{"compound": "a Si dangling bond (backed by two N and one O) with added Br near the interface of SiO2 on Si3N4", "system": "0.7 Å into the amorphous Si3N4 from interface 2", "method": "HSE06", "remark": "one site in one model; the site was built around H, so may be tight; a lower structure may be missing; not checked against measurements", "passivation reaction energy referenced to Br2 molecules, with the Fermi level at mid-gap of amorphous Si3N4 (negative = exothermic) [eV]": -2.03, "DFT reaction energy of HBr passivation with 1/2 H2 by-product, E_F at mid-gap in amorphous Si3N4 (negative values exothermic) [eV]": -1.48}